- Se2S (P21), (001) plane strained biaxially by -3.6%, remaining dimensions unchanged: rev-vdW-DF2 (remark: doubtful: it relaxed to a cell whose proportions differ from the given one's by over 8%) directional harmonic mean hole mass ⟨1/mh*⟩⁻¹ 0.502 mₑ, energy relative to the unstrained structure 8.376 meV per atom, average in-plane stress (σxx + σyy)/2 (tensile > 0) -1.532 GPa